Calculations on bis(acetylacetonato)dicarbonylruthenium adsorbed on a-WO3 with 4.1 OH/nm² (W native oxide model) (lateral cell area 1.46 nm², under 10 Pa of gas) with transition-state theory on r2SCAN+rVV10 (remark: not checked against measurements; one patch of a glass that a learned potential made) yield a common logarithm of the fraction of sites occupied by the intact molecule at equilibrium at 250 °C, disregarding reactions of -5.0.

Calculations on bis(ethylcyclopentadienyl)ruthenium adsorbed on a full inhibitor layer of acetic acid (bound by AcOH → C2H3O2* + ½ H2; 6.7 per nm²), less one molecule per cell, on bare Cu(111) slab (lateral cell area 1.48 nm², under 10 Pa of gas) with transition-state theory on optB88-vdW//r2SCAN+rVV10 (remark: not checked against measurements; with estimated vibrations) yield a common logarithm of the fraction of sites occupied by the intact molecule at equilibrium at 250 °C, disregarding reactions of -6.7.

With transition-state theory on rev-vdW-DF2//r2SCAN+rVV10, we obtain for HfI4 adsorbed on clean (100)-oriented TiN surface (lateral cell area 1.16 nm², under 10 Pa of gas) (remark: not checked against measurements) a common logarithm of the fraction of sites occupied by the intact molecule at equilibrium at 250 °C, disregarding reactions of 0.0.

Calculations on ethanol adsorbed on a-TiO2 with an OH site density of 4.1 sites/nm² (lateral cell area 1.46 nm², under 10 Pa of gas) with transition-state theory on ωB97M-V//r2SCAN+rVV10 (remark: not checked against measurements; one patch of a glass that a learned potential made) yield a common logarithm of the fraction of sites occupied by the intact molecule at equilibrium at 250 °C, disregarding reactions of -2.6.